formula & case & method & remark & core-level Ru 3d5/2 binding energy (from the Fermi level, calibrated to one measured line) [eV] & core-level Ru 3d5/2 binding-energy shift (relative to the substrate's own line) [eV] \\
\hline
Ru(0001), with a quarter layer of O in hcp hollows (2×2) & surface Ru atom (bonded to O and 9 Ru, and to 2 C of the adsorbate; 1.0 Å below the adsorbate-free surface's top heavy atom) beside intact adsorbed 3-hexyne, coverage 0.99 per nm² & RPBE ΔSCF on r2SCAN+rVV10 geometries & its lab check passed, but had no case like this & 280.25 & 0.26 \\